At the r2SCAN level, orthorhombic ordered Ta0.5Nb0.5PdB (space group Amm2, orthorhombic) shows a B–B nearest-neighbor distance of 1.78 Å, a nearest-neighbour bond length d(Pd–B) of 2.35 Å, a nearest-neighbour bond length d(Nb–B) of 2.41 Å and a nearest-neighbour bond length d(Ta–B) of 2.41 Å. According to r²SCAN+rVV10, monoclinic Tl2Na2P2Se6 (space group C2/m, monoclinic) has a mean Bader basin volume V_Bader of Na of 11.0 Å3, a mean Bader basin volume V_Bader of Tl of 35.1 Å3, a mean Bader basin volume V_Bader of P of 14.8 Å3 and a mean Bader basin volume V_Bader of Se of 35.7 Å3. At the HSE06 level, CaTi2F10 (space group C2) shows a theoretical direct gap E_g^dir of 6.57 eV and a theoretical band gap including spin-orbit coupling of 6.54 eV. At the r2SCAN level, tetragonal BaCuCmO2(BO3) (space group P4bm, tetragonal) shows a splitting between the top valence band and the next same-spin band of 0.42 eV.